When silicon at the symmetric [001] tilt boundary Σ13 (510) of bcc tungsten (solute concentration per unit boundary area: 1.3 nm⁻²) is calculated with RPBE (remark: the same calculation in r2SCAN missed its lab check), the segregation energy from its most stable site in bulk W (negative if bound) (most stable site) is -1.89 eV.